Calculated properties

Calculations on the etch step (*NH)SiF3 + HCl(g) → *NH2 + SiClF3(g) (HCl breaking the last Si-N back bond) on α-cristobalite SiO2(101) at a single-silanol coverage of 4.9 groups/nm² (simulation cell of 1.63 nm²) with HSE06-D3(BJ)//r2SCAN+rVV10 with a CCSD(T) cluster correction (remark: r2SCAN+rVV10 missed its lab check on barriers; a higher saddle may lie on the way; the reference surface relaxed to a lower form; the saddle covers only a later part of the step) yield an activation barrier (from the adsorbed state) of 0.31 eV, a transition-state energy (relative to the separated reactants) of -0.08 eV and an overall barrier (largest rise from any state to a later one, desorption included) of 0.48 eV.